Calculations on a (131) slab of intermetallic MnPd₃Pt₂ (Cmmm) (MnPd₃Pt₂ termination above MnPd₃Pt₂) with DFT (r2SCAN) yield a surface energy of 1.62 J/m².

Calculations on a (001) slab of intermetallic Ca₅Zn₄ (C2/m) (a half layer of Ca termination above CaZn) with DFT (r2SCAN) yield a surface energy of 0.65 J/m².

Calculations on the (110) surface of Ca3Mn2O7 (Cmc21) (ending in O (out of CaO) over Ca (out of CaO) and O) with r2SCAN+U yield a surface energy of 1.41 J/m².

With DFT (r2SCAN), we obtain for the (102) surface of InTa3O9 (P21/m) (ending in 2 O over O) a surface energy of 0.91 J/m².

Calculations on a (210) slab of antimony (Pm3̄m) (a half layer of Sb termination above Sb) with r2SCAN+rVV10 yield a surface energy of 0.49 J/m².

With DFT (r2SCAN), we obtain for a (101̄) slab of lanthanum copper phosphide (La₂Cu₂P₃) (C2/m) (CuP termination above La) a surface energy of 0.70 J/m².

With DFT (r2SCAN), we obtain for the (10-10) surface of Ca3SeS2 (P-3m1) (ending in Ca (out of CaS) over S (out of CaS) and CaSe) a surface energy of 1.13 J/m².

Calculations on the (100) surface of Pa (I4/mmm) (ending in half a plane of Pa over Pa) with DFT (r2SCAN) yield a surface energy of 1.85 J/m².

With DFT (r2SCAN), we obtain for a (103) slab of Mn₂La₂O₃Se₂ (I4/mmm) (a half layer of MnO termination above Se) a surface energy of 0.78 J/m².

With DFT (r2SCAN), we obtain for a (100) slab of α-IrV (a half layer of Ir termination above V) a surface energy of 2.98 J/m².

Calculations on a (010) slab of IrSiTe (P2₁/c) (Si termination above Te) with DFT (r2SCAN) yield a surface energy of 1.44 J/m².

With DFT (r2SCAN), we obtain for a (110) slab of intermetallic TcAl₆ (Cmcm) (Al termination above 2 Al) a surface energy of 1.47 J/m².

Calculations on the (001) surface of Sr7Ru4O19 (C2/m) (ending in Sr over O) with DFT (r2SCAN) yield a surface energy of 0.76 J/m².

Calculations on a (001) slab of Sc₂TeSe₂ (Immm) (a half layer of Te termination above Sc) with r2SCAN+rVV10 yield a surface energy of 0.67 J/m².

With r2SCAN+U, we obtain for a (110) slab of lanthanum cobalt oxide (La₃CoO₆) (Cmc2₁) (O termination above La, O and Co) a surface energy of 0.85 J/m².

Calculations on a (110) slab of mercury beryllium telluride (HgBeTe₂) (I4̄2d) (Te termination above HgBe) with r2SCAN+rVV10 yield a surface energy of 0.39 J/m².